First-principles data

the reaction CH3CH(CH3)O* → CH3C(CH3)O* + H* on Rh(111)
functional: RPBE//rev-vdW-DF2
E_a from the adsorbed reactant: 0.77 eV

the reaction Ru(tmm)(CO)3* → Ru(tmm)(CO)2* + CO* on Ru(0001) precovered with 5.0 O per nm², 1.59 nm² cell, tmm: trimethylenemethane
functional: RPBE//rev-vdW-DF2
E_a from the adsorbed reactant: 0.02 eV
apparent activation energy relative to the gas-phase reactant: -0.03 eV